According to r2SCAN-D4//ωB97X-D3(BJ), gaseous Mo(NtBu)(NH2)2⁻ (doublet, anion of: diamido(tert-butylimido)molybdenum) has an electronic energy difference E(quartet) − E(doublet) of 0.33 eV.